Calculated properties

| Compound | System | Method | Remark | Result |
|---|---|---|---|---|
| the aqueous cleavage of the Si-O bond of Si(CH3)(OH)2-OH (a cluster model of a low-k organosilicate) by water (helped by H3PO4) | 3 further explicit waters, etchant at 1 mol/L, associative path | r²SCAN-D4/SMD//B3LYP-D4 | this method missed its lab check | overall free-energy barrier ΔG‡ (25 °C, largest climb from the reactants or any earlier minimum) 73.7 kJ mol⁻¹; log10(k$_{Eyring}$/s⁻¹) per bond at 25 °C with 1 mol/L etchant -0.1 |
| reaction Si(OH)$_{3}$-SiH(SiH$_{3}$)$_{2}$ + OH⁻ (Si-Si cleavage, aqueous, Si cluster model) | 3 additional explicit water molecules, 1 M etchant, associative mechanism | PBE0-D3(BJ)/SMD//B3LYP-D4 | this method missed its lab check | overall free-energy barrier ΔG‡ (25 °C, largest climb from the reactants or any earlier minimum) 60.5 kJ mol⁻¹; log10(k$_{Eyring}$/s⁻¹) per bond at 25 °C with 1 mol/L etchant 2.2 |
| the aqueous cleavage of the Si-O bond of Si(OH)3-OSO2OH (a cluster model of SiO2 in sulfuric acid) by water (helped by NH3) | 3 further explicit waters, etchant at 1 mol/L, an alternative to the lowest path found, associative path | LC-ωPBE-D3(BJ)/SMD//B3LYP-D4 | this method missed its lab check | overall free-energy barrier ΔG‡ (25 °C, largest climb from the reactants or any earlier minimum) 39.1 kJ mol⁻¹ |
| NH$_{3}$-assisted hydrolysis of the Si–Ge bond in the SiGe cluster model SiH$_{3}$-GeH$_{3}$ in aqueous solution | with 3 extra explicit water molecules and 1 M etchant, via an associative route other than the lowest route identified | LC-ωPBE-D3(BJ)/SMD//B3LYP-D4 | this method missed its lab check; ωB97M-V's barriers for Ge and SiGe are far above those from measured etch rates | overall free-energy barrier ΔG‡ (25 °C, largest climb from the reactants or any earlier minimum) 77.9 kJ mol⁻¹ |
| Ge–H bond cleavage in GeH$_{3}$-H by NH$_{2}$O⁻ in aqueous solution | direct mechanism with no adduct intermediate, 3 additional explicit waters, etchant concentration 1 mol/L | ωB97M-V/SMD//B3LYP-D4 | this method missed its lab check; a lower path may exist; ωB97M-V's barriers for Ge and SiGe are far above those from measured etch rates | overall free-energy barrier ΔG‡ (25 °C, largest climb from the reactants or any earlier minimum) 117.0 kJ mol⁻¹; log10(k$_{Eyring}$/s⁻¹) per bond at 25 °C with 1 mol/L etchant -7.7; log_10 of the per-bond second-order Eyring rate constant (M⁻¹ s⁻¹) at 25 °C in the dilute limit -7.7 |
| aqueous cleavage of the Si-H bond of SiH2(NH2)-H (a cluster model of hydrogen-rich nitride or polysilazane) by F⁻ | 3 additional explicit water molecules, 1 M etchant, associative mechanism | ωB97M-V/SMD//B3LYP-D4 | this method missed its lab check | overall free-energy barrier ΔG‡ (25 °C, largest climb from the reactants or any earlier minimum) 64.5 kJ mol⁻¹; log10(k$_{Eyring}$/s⁻¹) per bond at 25 °C with 1 mol/L etchant 1.5; log_10 of the per-bond second-order Eyring rate constant (M⁻¹ s⁻¹) at 25 °C in the dilute limit 1.5 |
| H$_{3}$PO$_{4}$ attack on a Si(OSiH$_{3}$)$_{2}$(OCH$_{3}$)-OSiH$_{3}$ cluster representing SiO$_{2}$ with Si–O bond rupture in aqueous medium | 3 additional explicit water molecules, 1 M etchant, associative mechanism | PBE0-D3(BJ)/SMD//B3LYP-D4 | this method missed its lab check; a lower path may exist | overall free-energy barrier ΔG‡ (25 °C, largest climb from the reactants or any earlier minimum) 75.5 kJ mol⁻¹; log10(k$_{Eyring}$/s⁻¹) per bond at 25 °C with 1 mol/L etchant -0.4 |
| aqueous cleavage of the Si-N bond of Si(OPO(OH)2)(OH)2-NHSiH3 (a cluster model of nitride in phosphoric acid) by HF with H3PO4 | 3 additional explicit water molecules, 1 M preassociated etchant, associative pathway | ωB97M-V/C-PCM//B3LYP-D4 | this method missed its lab check; ωB97M-V's Si-N barriers are far below those from measured etch rates | maximum Gibbs energy rise from the reactants or any on- or off-path minimum to a later transition state at 25 °C 68.2 kJ mol⁻¹; log10 of the Eyring rate constant per bond (s⁻¹) at 25 °C and 1 M preassociated etchant 0.8 |
| aqueous cleavage of the Si-C bond of Si(OH)2-CH2 in the ring Si(OH)2CH2(SiH2CH2) (a cluster model of SiC or SiCO) by HF2⁻ | 3 additional explicit water molecules, 1 M etchant, associative mechanism | ωB97M-V/C-PCM//B3LYP-D4 | this method missed its lab check | overall free-energy barrier ΔG‡ (25 °C, largest climb from the reactants or any earlier minimum) 76.4 kJ mol⁻¹; log10(k$_{Eyring}$/s⁻¹) per bond at 25 °C with 1 mol/L etchant -0.6 |
| aqueous oxidation of the Si-C bond in Si(OSiH$_{3}$)(OH)$_{2}$-CH$_{3}$, a cluster model of a low-k organosilicate, by H$_{2}$O$_{2}$ with F⁻ | 3 extra explicit H2O, preassociated etchant at 1 mol/L, multistep oxidation | LC-ωPBE-D3(BJ)/SMD//B3LYP-D4 | this method missed its lab check | overall free-energy barrier ΔG‡ (25 °C, largest climb from the reactants or any earlier minimum) 177.5 kJ mol⁻¹; log10 of the Eyring rate constant per bond (s⁻¹) at 25 °C and 1 M preassociated etchant -18.3 |
| the aqueous cleavage of the Si-C bond of SiF3-CH2SiH3 (a cluster model of SiC or SiCO) by NH2O⁻ | 3 further explicit waters, etchant at 1 mol/L, associative path | ωB97M-V/SMD//B3LYP-D4 | this method missed its lab check | maximum Gibbs energy rise from the reactants or any on- or off-path minimum to a later transition state at 25 °C 127.6 kJ mol⁻¹; log10(k$_{Eyring}$/s⁻¹) per bond at 25 °C with 1 mol/L etchant -9.6; log_10 of the per-bond second-order Eyring rate constant (M⁻¹ s⁻¹) at 25 °C in the dilute limit 2.6 |
| the aqueous cleavage of the Si-N bond of Si(NHSiH3)2F-NHSiH3 (a cluster model of silicon nitride) by HCl | 3 further explicit waters, etchant at 1 mol/L, its parts already together, associative path | ωB97M-V/C-PCM//B3LYP-D4 | this method missed its lab check; ωB97M-V's Si-N barriers are far below those from measured etch rates | overall free-energy barrier ΔG‡ (25 °C, largest climb from the reactants or any earlier minimum) 47.7 kJ mol⁻¹; log10 of the Eyring rate constant per bond (s⁻¹) at 25 °C and 1 M preassociated etchant 4.4 |
| Si cluster model Si(SiH$_{3}$)(OH)$_{2}$-H undergoing Si-H oxidation by H$_{2}$SO$_{5}$ in water | 3 additional explicit solvent waters, etchant standard state 1 mol/L, etchant pieces together from the start, non-lowest alternative, single-step oxidation | LC-ωPBE-D3(BJ)/SMD//B3LYP-D4 | this method missed its lab check | overall free-energy barrier ΔG‡ (25 °C, largest climb from the reactants or any earlier minimum) 146.7 kJ mol⁻¹ |
| the aqueous cleavage of the Si-O bond of Si(OH)3-OPO(OH)2 (a cluster model of phosphosilicate glass) by HO2⁻ (keeping its O-O bond) | 3 further explicit waters, etchant at 1 mol/L, associative path | r²SCAN-D4/SMD//B3LYP-D4 | this method missed its lab check | overall free-energy barrier ΔG‡ (25 °C, largest climb from the reactants or any earlier minimum) 56.0 kJ mol⁻¹; log10(k$_{Eyring}$/s⁻¹) per bond at 25 °C with 1 mol/L etchant 3.0 |
| aqueous-phase oxidation of Ge(SiH$_{3}$)(OH)F-SiH$_{3}$ (a cluster representing SiGe) at the Ge-Si bond by the HO$_{2}$⁻ ion | explicit solvation by 3 extra H2O, etchant conc. 1 M, nonconcerted oxidation, alternate mechanism to the lowest found | LC-ωPBE-D3(BJ)/SMD//B3LYP-D4 | this method missed its lab check; rough, as a constrained structure stands in for a saddle; ωB97M-V's barriers for Ge and SiGe are far above those from measured etch rates | overall free-energy barrier ΔG‡ (25 °C, largest climb from the reactants or any earlier minimum) 59.5 kJ mol⁻¹ |
| aqueous cleavage of the Si-B bond of SiF3-BH3⁻ (a cluster model of boron-doped silicon) by F⁻ | 3 additional explicit water molecules, 1 M etchant, associative mechanism | r²SCAN-D4/SMD//B3LYP-D4 | this method missed its lab check; continuum solvation is poor at so high a charge | overall free-energy barrier ΔG‡ (25 °C, largest climb from the reactants or any earlier minimum) 117.4 kJ mol⁻¹; log10(k$_{Eyring}$/s⁻¹) per bond at 25 °C with 1 mol/L etchant -7.8 |